First-principles data

| crystal | symmetry | system | method | remark | result |
|---|---|---|---|---|---|
| trifluoroacetylacetone (enol) adsorbed on bare Ge(100), with buckled dimers (p(2×2)) | - | coverage 0.78 per nm², intact | HSE06-D3//r2SCAN+rVV10 | the same calculation in r2SCAN+rVV10 missed its lab check | adsorption energy (negative if bound) -1.65 eV |
| MoO2Cl2 adsorbed on bare θ-TaN(0001), ending in Ta | - | coverage 1.12 per nm², intact | r2SCAN+rVV10 | this method missed its lab check; partly dissociated, with a bond stretched by over 18%; the surface is metastable, as it has a lower form; at best metastable, as a reacted form is lower in r2SCAN+rVV10 | adsorption energy (negative if bound) -7.11 eV |
| Al4 Zr5 | P63/mcm | at the r2SCAN equilibrium geometry | HSE06 | - | ballistic conductance per area (across the (0001) plane) 0.467 ×10¹⁵ S/m²; ballistic conductance per area (across the (10-10) plane) 0.271 ×10¹⁵ S/m²; ballistic conductance per area (across the (11-20) plane) 0.269 ×10¹⁵ S/m²; ballistic conductance per area (across the (10-11) plane) 0.431 ×10¹⁵ S/m² |
| hexagonal boron nitride | - | P_i | G0W0@r2SCAN + r2SCAN+rVV10 relaxation energies | a lower state may be missing; the host's gap may be too narrow; not converged with the cell's size; not checked against measurements | transition level above valence band (0/-1) 3.20 eV; transition level above valence band (-1/-2) 5.54 eV |
| rhodium silicide | P213 | randomly placed Rh atoms on Si sites, defect-to-lattice-site ratio 6.2:100, corresponding to 12% of the silicon positions | PBEsol | - | density 8.93 g/cm³; volume change from the perfect crystal with as many sites (uncertain by 0.5 points or more) 2.1 % |
| ferroelectric lithium tantalate | - | W_Ta | r²SCAN | - | distance from the W atom to its nearest neighbour, O (charge 0) 1.85 Å; displacement of the W atom from the lattice site (charge 0) 0.05 Å; distance from the W atom to its nearest neighbour, O (charge -1) 1.95 Å; displacement of the W atom from the lattice site (charge -1) 0.06 Å; distance from the W atom to its nearest neighbour, O (charge -2) 2.01 Å; displacement of the W atom from the lattice site (charge -2) 0.08 Å |
| hydroxylated α-Al2O3 (0001) facet with bridge-bonded OH at a surface concentration of 15.3/nm² | - | O atom (bonded to C and Ti; accepting 2 H bonds from O; one of 4 alike) of intact adsorbed Ti(OiPr)4, surface coverage 0.73 nm⁻² | PBEsol ΔSCF on r2SCAN+rVV10 geometries | not checked against measurements | core-level O 1s binding-energy shift (relative to O bonded to C and Ti in gaseous Ti(OiPr)4) -0.73 eV |
| intermediate in the aqueous cleavage of the Si-C bond of Si(OH)3-C(SiH3)3 (a cluster model of SiC or SiCO) by F⁻ | - | 3 further explicit waters, etchant at 1 mol/L, associative path; at this point: adduct | ωB97M-V/SMD//B3LYP-D4 | - | Si-C Wiberg bond order (bond to the leaving group) 0.67; intrinsic atomic orbital charge on the central Si 1.81 e; intrinsic atomic orbital charge on the leaving C -1.44 e; Si-F Wiberg bond order (new bond) 0.44 |
| CHNH2* dissociation to NH2* + CH* on β-Mo2N(001) (Mo/N termination) | - | - | optB88-vdW//rev-vdW-DF2 | not checked against measurements | reaction energy (each species adsorbed separately) -1.21 eV |
| gaseous MoCl4(NH2)⁻ | - | triplet, anion of: amidotetrachloromolybdenum | ωB97X-D3(BJ) | - | Hirshfeld charge on the Mo atom 0.53 e; least positive Hirshfeld charge on one Cl atom -0.40 e; most positive Hirshfeld charge on one Cl atom -0.30 e; Hirshfeld charge on the amido ligand -0.12 e; Hirshfeld spin population on the Mo atom 1.67; lowest Hirshfeld spin population on one Cl atom 0.06 |
| wurtzite ZnO | P63mc | vanadium (V, which isn't a vacancy) on Zn's site, charge +2, spin 1/2, about Cs symmetry, nucleus: Zn with 4 O at 1.93 to 2.11 Å, 3.27 Å from the atom with the most spin, mean of 2 alike | r2SCAN on HSE06 geometries | - | quadrupole coupling eQVzz/h of ⁶⁷Zn 25.4 MHz; net spin on the atom (in its Voronoi cell) 0.003 electrons |
| AlCl2(a) → AlCl(a) + Cl(a) on the Ir(111) facet | - | - | RPBE//rev-vdW-DF2 | - | activation barrier from the adsorbed reactant 0.39 eV |
| the gas-phase ion-pair formation e⁻ + Ga(O2CH)2 → Ga(O2CH)⁺ + O2CH⁻ + e⁻ | - | - | PBE0-D3(BJ)//ωB97X-D3(BJ) | not checked against measurements | thermochemical threshold energy at 0 K 8.16 eV |
| amorphous Ga2O3 | - | O atom (bonded to 3 Ga; 3.30 Å from the defect) at an O vacancy (charge 0; the missing O was bonded to 2 Ga; nearest metals Ga at 1.3 Å, Ga at 1.6 Å, Ga at 3.0 Å, Ga at 3.5 Å and Ga at 3.7 Å) | r²SCAN | such values missed their lab check; a learned potential made the glass; includes a lasting rearrangement of the glass | quadrupole coupling C_Q of ¹⁷O 3.73 MHz; field-gradient asymmetry η 0.79 |
| first transition state in the aqueous cleavage of the Al-O bond of [Al(OH)3-OSi(OH)3]⁻ (a cluster model of a silicate of Al) by HF | - | 3 further explicit waters, etchant at 1 mol/L, a path on which the metal first binds the new group; at this point: Al-F forms | ωB97M-V/SMD//B3LYP-D4 | - | Al-O Wiberg bond order (bond to the leaving group) 0.57; intrinsic atomic orbital charge on the central Al 1.50 e; intrinsic atomic orbital charge on the leaving O -1.08 e; Al-F Wiberg bond order (forming bond) 0.18 |
| amorphous InGaZnO4 | - | O atom (of a hydroxyl; neighbours Ga at 1.91 Å (which has 5 O), In at 2.27 Å (6 O), In at 2.57 Å (6 O); H at 0.982 Å; 0.98 Å from the defect) at interstitial H (charge +1; as a hydroxyl; nearest metals Ga at 2.4 Å, In at 2.5 Å, In at 2.7 Å, In at 2.9 Å and In at 3.0 Å) | r2SCAN with half a core hole | such values missed their lab check; a learned potential made the glass | shift of the onset of the O K-edge absorption (relative to the same atom without the defect) 2.01 eV; shift of the centroid of the O K-edge absorption (relative to the same atom without the defect) 1.54 eV |
| w-Al0.75Sc0.25N:Y with Y at 16.7% of cation sites | - | zero stress, one Al28Sc12Y8N48 special quasirandom structure (SQS), single-domain | LDA | not checked against measurements | piezoelectric constant e33 2.86 C/m²; piezoelectric constant e31 -0.83 C/m²; piezoelectric constant e15 -0.32 C/m²; piezoelectric constant e31,f of a clamped film -3.00 C/m² |
| anatase TiO2 with 2 Y for Ti and 1 Mo for Ti in 8 formula units | - | lowest arrangement found, stress-free, space group P1 | HSE06 on r2SCAN+rVV10 geometries | not checked against measurements; the anatase cell is partly reconstructed | calculated band gap 3.6 eV |
| reaction Ru(CH2CHCH2)2(cod)(g) + 3 H2(g) → Ru(s) + 7 C2H4(g) | - | cod: 1,5-cyclooctadiene | ωB97M-V with measured sublimation enthalpies | this method missed its lab check | reaction enthalpy at 298 K 1.08 eV |
| amorphous ternary oxide containing indium and zinc in a mole ratio of 1 to 1 | - | O atom (neighbours Zn at 1.92 Å (which has 4 O), Zn at 2.02 Å (4 O), Zn at 2.07 Å (4 O), In at 2.16 Å (5 O)), sample 1, generated by quenching, no defect introduced, smeared by 1 eV, energy axis anchored to the peak position measured for ZnO | r2SCAN with a full core hole | not checked against measurements; a learned potential made the glass | peak cross-section of the O K-edge absorption (1st of 2 peaks) 1.17 Mb; peak cross-section of the O K-edge absorption (2nd of 2 peaks) 0.70 Mb |
| bare Cu(111) | - | reaction C3H7Cl2Si* + H2O → C3H8Cl2Si + OH* at a full inhibitor layer of trichloro(propyl)silane (bound by Si(nPr)Cl3 → SiC3H7Cl2* + Cl*; 2.0 per nm²), 1.48 nm² cell | RPBE//r2SCAN+rVV10 | r2SCAN+rVV10 missed its lab check on layers' densities and losses; includes a rearrangement of the surface | activation barrier (from the adsorbed state) 1.39 eV |
| BBr2(a) → BBr(a) + Br(a) on the Mo(321) facet | - | - | harmonic transition-state theory on RPBE//rev-vdW-DF2 | - | log10 of the forward rate constant in s⁻¹ (200 °C) 12.3; log10 of the forward rate constant in s⁻¹ (300 °C) 12.3; log10 of the forward rate constant in s⁻¹ (400 °C) 12.4; log10 of the backward rate constant in s⁻¹ (300 °C, per site at unit coverages) -5.0 |
| K adatom on a freestanding 2H-WSe2 monolayer | - | - | HSE06 | a shallow level, mostly set by the cell's size; depends on the cell's size; such values missed their lab check | transition level above valence band (+1/0) 1.66 eV; transition level below conduction band (+1/0) 0.42 eV; transition level relative to the vacuum level (+1/0) -3.82 eV |
| SiO2/Si3N4 (model 2) | - | N atom (bonded to 3 Si at 1.71 to 1.78 Å; 1.8 Å from the defect's centre; 0.6 Å into the amorphous Si3N4 from the interface) at a Si dangling bond (backed by three N) (charge 0; spin moment 1 μB; 2.3 Å into the amorphous Si3N4 from the interface) in a stack | PBEsol ΔSCF on HSE06 geometries | atoms' shifts narrowly missed their lab check; one small model of the interface; the mean of any spin-split line | core-level N 1s binding-energy shift (relative to the same atom without the defect) -0.08 eV |